DFT (LDA) predicts that a neutral V_{Ag} center in Sc₂AgAl₂ in P4/mbm, no. 127 (30-atom cell, from the pure elements) (remark: doubtful: it includes the strain energy of another functional's geometry) has a ΔE_f of 2.13 eV. MS0 gives a neutral V_{Nb} center in Nb₂PtGa₃ in P6₃/mmc, no. 194 (36-atom cell, from the pure elements) (remark: doubtful: it includes the strain energy of another functional's geometry) a ΔE_f of 3.01 eV.